Simulation summary

| Compound | Space group | Theory | Formation energy per atom [eV per atom] |
|---|---|---|---|
| MgPtCu<sub>2</sub> | P4/mmm | r2SCAN meta-GGA | -0.40 |
| BaRh<sub>12</sub>Si<sub>6</sub> | R-3m | r2SCAN meta-GGA | -0.77 |
| K2BaHgCl6 | R3 | r²SCAN+rVV10 | -2.01 |
| Ti<sub>2</sub>In<sub>2</sub>C | R-3m | r2SCAN meta-GGA | -0.60 |
| Y<sub>5</sub>Mg<sub>13</sub>Zn<sub>5</sub> | Cmcm | r2SCAN meta-GGA | -0.21 |
| Zr5C4N | Immm | r2SCAN meta-GGA | -1.23 |
| VMoFe<sub>2</sub> | P4/mmm | r2SCAN meta-GGA | 0.07 |
| Mg5Zn4Sn | P4/mmm | r2SCAN meta-GGA | -0.06 |
| LaRh<sub>6</sub>GeSb<sub>3</sub> | P-6m2 | r2SCAN meta-GGA | -0.68 |
| Y<sub>3</sub>Ni<sub>2</sub> | R-3 | r2SCAN meta-GGA | -0.28 |
| Na2AgMnBr5 | Cmc21 | r²SCAN+U+rVV10 | -1.25 |
| Ti<sub>3</sub>NiIr<sub>2</sub>Ga<sub>3</sub> | P-62m | r2SCAN meta-GGA | -0.81 |
| YbAl<sub>3</sub>AmO<sub>7</sub> | Cmm2 | r2SCAN meta-GGA | -3.32 |
| Na<sub>2</sub>TlCl<sub>5</sub> | Cmcm | r²SCAN+rVV10 | -1.50 |
| Ca<sub>2</sub>CuScO<sub>3</sub>Se | P4/nmm | r2SCAN meta-GGA | -2.65 |
| (NH<sub>4</sub>)<sub>2</sub>SnP<sub>4</sub>O<sub>13</sub> | P-1 | r²SCAN+rVV10 | -1.67 |